a shorted capacitor of polar (Pca21) Hf0.5Zr0.5O2 (001) between Mo(001) electrodes, 8 cation planes thick, ordered alloy, bcc Mo strained to fit the film, abrupt single-domain model, polarization counted from cubic fluorite, at the interface that the polarization points toward by r²SCAN+rVV10 (remark: not checked against measurements; the electrode is strained by up to 5.6%) => areal number density of film O to electrode Mo contacts 9.5 per nm², minimum distance between O in the film and Mo in the electrode 2.07 angstrom, ⟨d⟩ of O(film)–Mo(electrode) contacts 2.20 angstrom, areal number density of film Zr to electrode Mo contacts 17.0 per nm², minimum distance between Zr in the film and Mo in the electrode 2.77 angstrom, ⟨d⟩ of Zr(film)–Mo(electrode) contacts 3.37 angstrom